Crystal & Symmetry & Case & Functional & Remark & Result \\
\hline
interstitial C at the asymmetric 61.9° grain boundary (1 -5 5)/(-7 -1 1) (Σ17) in fluorite CoSi2 & - & site ranked 14 of 107 from the most stable by a learned potential, 0.99 solute atoms per nm² & RPBE & not checked against measurements & segregation energy relative to the most stable site in bulk CoSi2 (negative if bound) -0.07 eV \\
polar Pca2₁ HfO2 containing Mg on 6.25% of cation sites together with compensating O-site vacancies on 3.12% of O sites & - & (001) film at -2% biaxial strain, one quasi-random Hf30Mg2O62 cell, single domain, axis 1 the long one and 3 along the polarization as counted from fluorite & DFT (r2SCAN) & not checked against measurements & effective piezoelectric coefficient d33,f of a clamped film along the film normal -0.14 pm/V \\
zinc blende GaN with Li on 12.5% of the cation sites and P on 12.5% of the cation sites & - & stress-free, one quasi-random Ga36Li6P6N48 cell & DFT (r2SCAN) & not checked against measurements & energy relative to the wurtzite phase -85.1 meV per formula unit \\
interstitial Co in amorphous Hf2Si2O5N2 & - & charge -1, Fermi level at mid-gap, mean over cells' lowest sites & DD-PBE0 on r2SCAN geometries & not checked against measurements; a learned potential made the glass & solution energy relative to an isolated Co atom -0.32 eV \\
clean Ge(111)-2×2 adatom surface & - & reaction PCl3(g) → PCl2* + Cl* (dissociative adsorption; PCl2 goes to the Ge adatom and Cl to the Ge rest atom) at an adatom and the nearest rest atom (bare Ge and bare Ge), 1.66 nm² cell & r2SCAN+rVV10 & this method missed its lab check on barriers; a barrierless path may exist & energy barrier measured from the adsorbed state 0.69 eV; ΔETS with reactants at infinite separation as reference 0.10 eV; activation energy for the back reaction 1.73 eV; energetic span of the reaction path (largest rise from any state to a later one) 0.69 eV \\
zincblende SiGe & - & gallium substitutional on silicon adjacent to a hydrogen interstitial defect (Ga_Si–H_i), an ordered alloy, charge -1, spin 1/2, about Cs symmetry, nucleus: Ga with 4 Ge at 2.40 to 2.41 Å, part of the defect, 4.36 Å from the atom with the most spin & hybrid DFT (HSE06) & this charge is never the stable one; probably depends on the cell's size & integrated spin magnetization in the atom's Voronoi volume 0.005 electrons; p-orbital spin population in the atom's PAW sphere -0.002 electrons; atomic d spin population ρd (PAW sphere) 0.003 electrons \\
monoclinic zirconium dioxide & - & technetium substitutional on zirconium (Tc_Zr), net spin 1 μB at charge -4 and 0 μB at charge -5 & DFT (r2SCAN) & one charge is never the lowest (negative U); this method missed its lab check & ε(5-/4-) − Ev 3.97 eV; Ec − ε(5-/4-) 0.18 eV \\
Al2O3(0001) (α phase, hydroxylated, terminal OH: 5.1 nm⁻², bridging OH: 5.1 nm⁻²) & - & O atom (bonded to H and C; accepting an H bond from O, donating an H bond to O) of intact adsorbed acetylacetone (enol), coverage 0.73 per nm² & r2SCAN ΔSCF on r2SCAN+rVV10 geometries & a bond of the surface opens & O 1s binding energy (referenced to the vacuum level of the adsorbate-free surface, calibrated to one measured line) 539.47 eV; O 1s binding energy shift relative to the substrate peak 2.95 eV; initial-state contribution to the O 1s core-level shift relative to the substrate peak 2.69 eV; final-state relaxation term in BE(O 1s) − BE(substrate O 1s) 0.26 eV \\
Zr-O bond breaking by HCl(aq) in ZrO2 modeled as a Zr(OH)F2-OZr(OH)3 cluster & - & 3 further explicit waters, etchant at 1 mol/L, its parts already together, a path on which the metal first binds the new group & r2SCAN-D4/SMD//B3LYP-D4 & this method missed its lab check; includes the metal's uptake of water; the metal may hold too few waters; forms with a further bridge, which can be much lower, were left out & ΔG of the reactant complex vs. separated reactants (25 °C) -95.1 kJ/mol; Gibbs free energy change at 25 °C from the separated reactants to transition state 1 (Zr-Cl bond-forming step) -76.2 kJ/mol; Gibbs free energy of the intermediate (bond intact, new non-water ligand on the metal) relative to the separated reactants at 25 °C -115.2 kJ/mol; Gibbs free energy of TS2 (Zr–O bond cleavage) relative to the separated reactants at 25 °C -67.3 kJ/mol; free energy of the product complex with respect to the isolated reactants at 25 °C -82.4 kJ/mol \\
aluminum nitride & - & gallium substitutional on aluminum adjacent to a vacancy on the nitrogen sublattice (Ga_Al–V_N), charge +2, spin 1/2, about Cs symmetry, nucleus: Al with 4 N at 1.87 to 1.91 Å, 3.02 Å from the atom with the most spin, mean of 2 alike & hybrid DFT (HSE06) & - & integrated spin magnetization in the atom's Voronoi volume 0.004 electrons; Ns↑ − Ns↓ in the atom's PAW sphere 0.001 electrons; p-orbital spin population in the atom's PAW sphere 0.001 electrons; atomic d spin population ρd (PAW sphere) 0.001 electrons \\
Ni & Fm-3m & step along [010] on the (100) surface, unreconstructed, one layer high, from the vicinal (401) surface with terraces 6.9 Å wide & r2SCAN+rVV10 on rescaled PBEsol geometries & such dipoles came out smaller than the few measured ones & electric dipole moment of one repeat length of step (positive for work function change ΔΦ < 0) 0.232 D \\
rutile stannic oxide & P42/mnm & aluminum substitutional on tin adjacent to an indium substitutional on tin (Al_Sn–In_Sn), in its lowest form at each charge & DD-r2SCAN & not checked against measurements & relaxation volume at charge -1, Fermi level at the top of the valence band -2.2 Å3; relaxation volume in charge state -1 with the Fermi level at the conduction band minimum -10.8 Å3 \\